First-principles data

- Ti5In intermetallic in P2/m: optB88-vdW calculated energy gap 0.00 eV
- α-Sn in Fd-3m, under biaxial strain of +4.5% in the (001) plane, other dimensions fixed: PBEsol+D3(BJ) calculated energy gap 0.00 eV [measured: unstrained Sn (α (gray tin), Fd-3m): band gap = 0.0 eV (zero-gap)]
- K3GeSe3 in C2/m, (010)-plane biaxial strain: -3.6%: GW (G₀W₀@r2SCAN) calculated energy gap 3.75 eV
- YZnPO in R-3m, +2.25% shear strain between [1-100] and [11-20]: HISS calculated energy gap 2.20 eV
- Hg2Cu4SiGeS8 in Pm, uniaxial [100] strain of +1%: HSE06 calculated energy gap 1.45 eV
- CaKI2Br in P1, (001)-plane biaxial strain: +3%: GW (G₀W₀@r2SCAN) calculated energy gap 6.27 eV
- Sc4Rh4Te3S in P-43m: r2SCAN calculated energy gap 0.37 eV
- RuCo2Ni2 intermetallic in R-3m, (0001)-plane biaxial strain: -0.8%: r2SCAN calculated energy gap 0.00 eV
- CuAgB2S2Se2 in C2: DD-RSH-CAM calculated energy gap 2.89 eV
- Na2AuCoO4 in Cm, +0.75% biaxial strain in the (100) plane: OFR2 calculated energy gap 1.15 eV
- chalcopyrite InCuTe2, +1.8% shear deformation between [110] and [001]: r2SCAN calculated energy gap 0.39 eV [measured: unstrained InCuTe2 (chalcopyrite, I-42d): band gap = 0.95 eV (298 K)]
- titanium sulfide (TiS) in P6_3/mmc, +3% shear deformation between [11-20] and [1-100]: r2SCAN calculated energy gap 0.00 eV
- vanadium molybdenum nitride (VMo2N3) in R32: LDA calculated energy gap 0.00 eV
- GaAsO4 in C222_1: GLLB-SC calculated energy gap 6.34 eV
- Al2In3P4Sb in Imm2: HISS+SOC calculated energy gap 1.55 eV
- PtRh2 intermetallic in P-3m1: HISS+SOC calculated energy gap 0.00 eV
- In2Cu2STe3 in C2: HISS+SOC calculated energy gap 1.30 eV
- Pb4SSe3 in R-3m: r2SCAN calculated energy gap 0.66 eV
- BiIn4Sb3S12 in Pm: PBEsol calculated energy gap 1.26 eV
- strontium magnesium nitride (SrMg2N2) in P-3m1: LMBJ calculated energy gap 3.14 eV
- MgScRh4 intermetallic in F-43m: HSE12+SOC calculated energy gap 0.00 eV
- Al2GeSe in I-42d, same cell size and shape as Al2GeS: r2SCAN+rVV10 calculated energy gap 1.32 eV
- tin telluride (SnTe) in Pnma: TPSS calculated energy gap 0.36 eV [measured: SnTe (phase not stated): band gap = 0.3 eV (4 K, approximate)]
- AgBTe2 in Cc, at a pressure of 4 GPa: LDA calculated energy gap 0.00 eV
- Ta3Pd2 intermetallic in I4/mmm, same cell size and shape as V3Pd2: HSE06 calculated energy gap 0.00 eV
- scandium zirconium nitride (ScZrN) in P-6m2, (11-20)-plane biaxial strain: -1.5%: HSEsol calculated energy gap 0.00 eV
- Zn4Si3GeN8 in P1: EV93 calculated energy gap 3.38 eV
- Hf2Pb in Cmcm, on the lattice of Ti2Pb: PBEsol calculated energy gap 0.00 eV
- Zn4Ra2AsP3 in Amm2: LDA calculated energy gap 0.00 eV
- RuRhPt4Al6 intermetallic in I4/mmm: rev-vdW-DF2 calculated energy gap 0.00 eV
- Na3TeO3F3 in R3, at 6 GPa: HSE06 calculated energy gap 4.97 eV
- RbNa2AgS2 in Pnnm: PBE0+SOC calculated energy gap 3.77 eV